Calculated properties

transition-state theory on r2SCAN+rVV10 (no better than guessing on published processes) gives the initial uptake of tetrakis(ethylmethylamido)hafnium with no inhibitor on Ru(0001), with a quarter layer of O in hcp hollows (2×2) versus amorphous SiO2 with 4.1 OH per nm² (precursor at 10 Pa) (remark: this method missed its lab check on sticking probabilities; first steps on ideal surfaces, not a film's selectivity; one patch of a glass that a learned potential made; the slab has a lower form; this approach missed its lab check on selectivity; uptake on O-covered Ru may be too high; uptake on SiO2 may be too high) a log10 of the uptake rate on O-covered Ru over that on SiO2 (150 °C) of 0.0, a log10 of the uptake rate on O-covered Ru over that on SiO2 (250 °C) of 0.0 and a log10 of the uptake rate on O-covered Ru over that on SiO2 (350 °C) of 0.0.